formula; system; theory; remark; min E_seg vs. substitutional solute in bulk Mo (E_seg < 0: segregation favored) [eV]
bcc Mo Σ5 (210)[001] symmetrical tilt grain boundary with Be impurity; Γ = 1/0.89 atoms/nm²; RPBE; the same calculation in r2SCAN missed its lab check; -1.45